{"compound": "RhSr3", "space_group": "No. 63", "method": "r²SCAN+rVV10", "electronic DOS at the Fermi energy [per eV per atom]": 0.63}
{"compound": "PdAgAu6", "space_group": "Amm2", "method": "r²SCAN", "electronic DOS at the Fermi energy [per eV per atom]": 0.31}
{"compound": "LaAu3In7", "space_group": "R-3c", "method": "r²SCAN", "electronic DOS at the Fermi energy [per eV per atom]": 0.24}
{"compound": "Ga3Pd4Mg", "space_group": "No. 146", "method": "r²SCAN", "electronic DOS at the Fermi energy [per eV per atom]": 0.40}
{"compound": "CsIr2Sb2", "space_group": "I4/mmm", "method": "r²SCAN+rVV10", "electronic DOS at the Fermi energy [per eV per atom]": 0.29}
{"compound": "Cs3EuP2S8", "space_group": "P21", "method": "r²SCAN+rVV10", "electronic DOS at the Fermi energy [per eV per atom]": 0.38}
{"compound": "RuNi2Nb2", "space_group": "No. 127", "method": "r²SCAN", "electronic DOS at the Fermi energy [per eV per atom]": 0.62}
{"compound": "Ca3Mg4", "space_group": "P63/m", "method": "r²SCAN", "electronic DOS at the Fermi energy [per eV per atom]": 0.76}
{"compound": "ZrCaSb2", "space_group": "No. 160", "method": "r²SCAN+rVV10", "electronic DOS at the Fermi energy [per eV per atom]": 0.26}
{"compound": "Sc2Y3", "space_group": "No. 15", "method": "r²SCAN", "electronic DOS at the Fermi energy [per eV per atom]": 0.94}
{"compound": "BiIn5Ca2", "space_group": "No. 55", "method": "r²SCAN", "electronic DOS at the Fermi energy [per eV per atom]": 0.43}
{"compound": "Bi2In2Au2Rh", "space_group": "No. 12", "method": "r²SCAN", "electronic DOS at the Fermi energy [per eV per atom]": 0.37}
{"compound": "MnV4Ti", "space_group": "No. 12", "method": "r²SCAN", "electronic DOS at the Fermi energy [per eV per atom]": 1.02}
{"compound": "ZnNi2Mg3La2", "space_group": "No. 8", "method": "r²SCAN", "electronic DOS at the Fermi energy [per eV per atom]": 0.56}
{"compound": "Au2Pt4La3", "space_group": "No. 12", "method": "r²SCAN", "electronic DOS at the Fermi energy [per eV per atom]": 0.44}
{"compound": "GaAu6Ag", "space_group": "No. 123", "method": "r²SCAN", "electronic DOS at the Fermi energy [per eV per atom]": 0.32}